Simulation summary

At the hybrid DFT (HSE06) level, BaPb2SnTe4 (P2/m) (remark: doubtful) shows a m$_{h}$* (harmonic average over directions) of 0.129 m_0.
At the DFT (PBEsol) level, triclinic Br$_{2}$Li (P$\bar{1}$) shows a static k value of 22.6.